r2SCAN meta-GGA predicts that RbCr3O5 (C2/m) has a density of 5.10 g/cm³, an energy above competing phases of -28 meV/atom and a cohesive energy of 5.13 eV/atom.
r2SCAN+rVV10 gives Bi4 Cs5 La1 Te10 (Cmcm) a density of 5.93 g/cm³, an energy above competing phases of 3 meV/atom and a cohesive energy of 3.11 eV/atom.
r2SCAN meta-GGA gives Al2 Cu1 Ga1 S5 (C2) a density of 3.18 g/cm³, an energy above competing phases of 21 meV/atom and a cohesive energy of 4.17 eV/atom.
r2SCAN meta-GGA gives Mo1 O4 Pt1 (C2/c) a density of 6.11 g/cm³, an energy above competing phases of 79 meV/atom and a cohesive energy of 5.25 eV/atom.
r2SCAN meta-GGA gives Ag1 Ga2 Hf7 (P4/mmm) a density of 12.68 g/cm³, an energy above competing phases of 106 meV/atom, a cohesive energy of 5.56 eV/atom and a states at Fermi level of 0.71 per eV per atom.
r2SCAN+rVV10 predicts that La3 N1 Te1 (P6₃/mmc) has a density of 7.34 g/cm³, an energy above competing phases of 98 meV/atom, a cohesive energy of 5.30 eV/atom and a states at Fermi level of 0.52 per eV per atom.
r2SCAN meta-GGA predicts that Pb4 Pd1 Pt3 (P2₁/m) has a density of 14.73 g/cm³, an energy above competing phases of 70 meV/atom, a cohesive energy of 4.29 eV/atom and a states at Fermi level of 0.36 per eV per atom.
r2SCAN meta-GGA predicts that O7 Ta2 Zr1 (Cm) has a density of 6.62 g/cm³, an energy above competing phases of 39 meV/atom and a cohesive energy of 7.40 eV/atom.
r2SCAN+rVV10 gives Ba3 O8 Sr1 (Cmmm) a density of 5.54 g/cm³.
B3LYP gives Ac1 Ba15 La1 O48 Sn15 (P1) (without spin polarization) a density of 6.95 g/cm³.
r2SCAN meta-GGA gives O10 Sn1 Ta2 Te1 (P1) a density of 7.70 g/cm³, an energy above competing phases of 23 meV/atom and a cohesive energy of 5.75 eV/atom.
r2SCAN meta-GGA predicts that Ge1 O6 Ti1 Zn2 (R3) has a density of 5.72 g/cm³, an energy above competing phases of 45 meV/atom and a cohesive energy of 5.04 eV/atom.